Compound  System  Method  new Ge-C bond length in the product [Å]  new H-Si bond length in the product [Å]
clean Si(001)-2×1  reaction GeH4(g) → GeH3* + H* (dissociative adsorption; GeH3 goes to the C atom and H to the Si atom) at the two atoms of one dimer (bare Si and bare C), 2.36 nm² cell  r2SCAN+rVV10  2.00  1.49